Calculated properties

## PbSnSr2O6 in P4/mmm, at 2 GPa
SevenNet-l3i5 (machine-learned potential) results
average volume per atom: 15 A^3/atom

## Mn3OF5 in P-1
CHGNet 0.3.0 (machine-learned potential) results
remark: not the ground state
average volume per atom: 13 A^3/atom

## VTa5C3N3 in Imm2
PET-OMat-S (machine-learned potential) results
average volume per atom: 12 A^3/atom

## HfZr2N3 in P-3m1, +1% biaxial strain in the (0001) plane
PBE results
average volume per atom: 12 A^3/atom